## amorphous 3:1:2 indium-gallium-zinc oxide, In atom (bonded to 5 O; to 6 O without the defect; 2.42 Å from the defect) at an O vacancy holding two H (charge 0; as two H on metals; the missing O was bonded to 2 In and 1 Ga; nearest metals Ga at 1.8 Å, In at 2.1 Å, In at 2.4 Å, Ga at 3.4 Å and Zn at 3.5 Å)
HSE06 on r²SCAN geometries results
remark: such values missed their lab check, which had only other elements; a learned potential made the glass
quadrupole coupling C_Q of ¹¹⁵In: -203 MHz

## elementary step cyclo[C(CHCH2)CCCHCH]* → cyclo[C(CHCH)CCCHCH]* + H* on the Ru(10-15) surface
harmonic transition-state theory on r²SCAN+rVV10//rev-vdW-DF2 results
remark: the same calculation in rev-vdW-DF2 missed its lab check on barriers
log10 of the forward rate constant in s⁻¹ (200 °C): 8.2
log10 of the forward rate constant in s⁻¹ (300 °C): 9.0
log10 of the forward rate constant in s⁻¹ (400 °C): 9.5
log10 of the backward rate constant in s⁻¹ (300 °C, per site at unit coverages): 5.2

## vacancy-compensated P21/c HfO2 with 6.25 cation% Y and 1.56% of the O sites empty (dopants filling adjacent cation layers in sequence, layer normal along c of the polar phase), Hf30Y2O63 supercell, zero stress
r²SCAN+rVV10 results
remark: not checked against measurements
Hill bulk modulus: 197 GPa
Hill shear modulus: 98 GPa

## wurtzite AlN co-doped with 12.5% Mg and 12.5% Zr on the cation sublattice, with the dopants filling adjacent basal planes one after another, variable-cell relaxation to zero stress, Al36Mg6Zr6N48 supercell, single-domain state
r²SCAN+rVV10 results
remark: not checked against measurements
elastic constant C11: 333 GPa
elastic constant C12: 122 GPa
elastic constant C13: 112 GPa
elastic constant C33: 317 GPa
elastic constant C44: 73 GPa

## wurtzite GaN containing 8.33 at.% boron relative to total cations, (0001) film, 0% epitaxial strain, one Ga44B4N48 SQS supercell, single-domain state
DFT (LDA) results
remark: the same calculation in r2SCAN+rVV10 missed its lab check
piezoelectric constant d33,f of a clamped film (along its normal): 1.61 pm/V

## wurtzite AlN with Ca on 8.33% of the cation sites and Zr on 8.33% of the cation sites, (0001) film at 0% biaxial strain, one quasi-random Al40Ca4Zr4N48 cell
DFT (LDA) results
remark: the same calculation in r2SCAN+rVV10 missed its lab check
electromechanical coupling kt²: 11.5 %

## Al-Y compound Al2Y (Fd-3m), Fuchs–Sondheimer p = 0, no grain-boundary scattering, averaged over orientations
PBEsol + a Boltzmann size-effect model results
remark: not checked against measurements; its bulk resistivity comes from a calculation that missed its lab check
square-wire resistivity at 295 K (5 nm wide): 70.7 μΩ cm
square-wire resistivity at 295 K (10 nm wide): 52.2 μΩ cm
square-wire resistivity at 295 K (20 nm wide): 42.8 μΩ cm
square-wire resistivity at 295 K (50 nm wide): 37.5 μΩ cm

## gas-phase oxidative addition MoCp2 + NH3 → MoH(NH2)Cp2
PW6B95-D3(BJ)//ωB97X-D3(BJ) results
remark: the same calculation in ωB97M-V missed its lab check on transition metals' reaction enthalpies
reaction enthalpy at 298 K: -40.1 kJ/mol

## h-boron nitride, C-on-B substitution
DFT-HSE06 results
remark: this method missed its lab check
highest stable charge: 1 e
lowest stable charge: -1 e

## adsorbate-free Pt(111), one impact of a neutral 14.3 eV Xe atom, incident axis tilted 45° from the surface normal, two top-layer Pt atoms 0.92 and 1.05 Å off axis, slab T = 0 K, depth from the top host atom (+ below, − above)
r²SCAN molecular dynamics results
remark: one trajectory, not a mean
kinetic energy of the projectile (at 1.3 fs): 14.35 eV
kinetic energy of the projectile (at 16.5 fs): 14.38 eV
kinetic energy of the projectile (at 30.6 fs): 14.42 eV
kinetic energy of the projectile (at 44.8 fs): 14.33 eV
kinetic energy of the projectile (at 59 fs): 13.95 eV
kinetic energy of the projectile (at 73.6 fs): 12.16 eV

## gas-phase dissociative electron attachment e⁻ + TiCp(NH2) → Ti(NH2) + Cp⁻
PBE0-D3(BJ)//ωB97X-D3(BJ) results
remark: not checked against measurements
thermochemical threshold energy at 0 K: 2.56 eV

## 4H-silicon carbide, complex formed by a F interstitial defect and a B-on-C substitution, 4H polytype, charge 0, on the C site with 4 Si at 1.89 Å, atom: F with 1 B at 1.48 Å and 1 Si at 1.63 Å, part of the defect
HSE06 ΔSCF on r²SCAN geometries results
remark: such values missed their lab check, which had only other elements
core-level F 1s binding-energy shift (relative to F on C's site at charge +1): -0.28 eV